{"formula": "w-AlN", "case": "gold-on-aluminum substitution, charge -1, spin 1/2, about C3v symmetry, nucleus: Al with 4 N at 1.89 to 1.91 Å, 4.96 Å from the atom with the most spin", "xc": "HSE06", "²⁷Al CQ [MHz]": 1.56, "asymmetry parameter η": 0.00, "spin density integrated over the atom's Voronoi cell [electrons]": 0.006, "spin-up minus spin-down s occupation in the atom's PAW sphere [electrons]": 0.001, "site-projected net spin of p character (PAW sphere) [electrons]": 0.003, "d-orbital spin population in the atom's PAW sphere [electrons]": 0.001}